Calculated properties

| formula | functional | preferred charge state when the Fermi level lies at the middle of the band gap [e] |
|---|---|---|
| substitutional molybdenum on the tungsten sublattice of an unsupported 2H-WSe2 monolayer at 4% tensile biaxial strain | rev-vdW-DF2 | 0.00 |